Calculated properties

r²SCAN shifted to the HSE06 gap+SOC gives rhombohedral AgBiP2Se6 (space group R-3) a calculated absorption onset energy minus bandgap of 0.04 eV, a photon energy hν at the 10 per micron onset of direct absorption of 1.93 eV, a direct contribution to the absorption coefficient at 589 nm of 20 per μm and a maximum theoretical PV efficiency for a 0.5-micrometer-thick absorber (direct absorption only) of 28.3 %.
r²SCAN+U+rVV10 shifted to the HSE06 gap gives trigonal Ti3SBr6Cl (space group P3m1) a calculated absorption onset energy minus bandgap of 0.07 eV, a photon energy hν at the 10 per micron onset of direct absorption of 3.56 eV, a direct contribution to the absorption coefficient at 589 nm of 0.00 per μm and a maximum theoretical PV efficiency for a 0.5-micrometer-thick absorber (direct absorption only) of 13.9 %.
r²SCAN shifted to the HSE06 gap predicts that AgCrHfS4 (space group Cm) has a calculated absorption onset energy minus bandgap of 0.17 eV, a photon energy hν at the 10 per micron onset of direct absorption of 2.39 eV, a direct contribution to the absorption coefficient at 589 nm of 2.1 per μm and a maximum theoretical PV efficiency for a 0.5-micrometer-thick absorber (direct absorption only) of 21.3 %.
r²SCAN+rVV10 shifted to the HSE06 gap gives monoclinic K2Cr2GeSe6 (space group C2/m) a calculated absorption onset energy minus bandgap of 0.29 eV, a photon energy hν at the 10 per micron onset of direct absorption of 1.82 eV, a direct contribution to the absorption coefficient at 589 nm of 9.1 per μm and a maximum theoretical PV efficiency for a 0.5-micrometer-thick absorber (direct absorption only) of 23.6 %.